First-principles data

S migration along Si²⁺-O-Si⁴⁺ at the Si(110)/SiO2 interface (model A, across site 27, Si-O-Si angle 149°) by HSE06 → diffusion barrier 1.42 eV